formula & space group & method & atomic volume [Å³ per atom] \\
\hline
monoclinic MoCoPt$_2$ & C2/m & r2SCAN meta-GGA & 14.2 \\
monoclinic AgAlTi$_2$O$_6$ & C2/m & r2SCAN meta-GGA & 12.5 \\
monoclinic AuSb$_4$P$_5$ & P2/m & r2SCAN+rVV10 & 24.9 \\
monoclinic Sc$_5$MgSi & Cm & r2SCAN meta-GGA & 22.7 \\